Compound & Space group & System & Method & Remark & Substitutional energy [eV] \\
\hline
PdNiSi & P31m & Cu substituting for Si (next to 3 Ni and 6 Pd), 1 in 9 & optB88-vdW & doubtful: it includes the strain energy of another functional's geometry & 1.52 \\
briartite (Cu$_2$FeGeS$_4$) & - & substitutional aluminum on the germanium site (Al$_{\mathrm{Ge}}$), 1 in every 4 substituted & DFT (PBE) & not the ground state & -1.77 \\
MgO & P42/mnm & Cu substituting for Mg, 1 in 16 & DFT-LDA & - & 5.34 \\
PtSSe & P$\bar{3}$m1 & substitutional bismuth on the platinum site (Bi$_{\mathrm{Pt}}$), 1 in every 8 substituted & r²SCAN+rVV10 & doubtful: it includes the strain energy of another functional's geometry & 1.46 \\
ordered In$_{0.4}$Ga$_{0.6}$As$_{0.6}$Sb$_{0.4}$ & P1 & substitutional silicon on the antimony site (Si$_{\mathrm{Sb}}$) (next to 1 Ga and 3 In), 1 in every 6 substituted & r2SCAN meta-GGA & doubtful & 0.81 \\
Ba$_2$ZrSnO$_6$ & Fm$\bar{3}$m & substitutional nitrogen on the oxygen site (N$_{\mathrm{O}}$), 1 in every 24 substituted & RPBE & doubtful: it includes the strain energy of another functional's geometry & 4.93 \\
face-centered cubic Mg & - & substitutional lithium (Li$_{\mathrm{Mg}}$), 1 in every 27 substituted & PET-OMAD-S (machine-learned potential) & - & -0.12 \\
W3MoSi8 & P2/m & Mn substituting for W (site 1 of 2), 1 in 6 & DFT (PBEsol) & - & 0.45 \\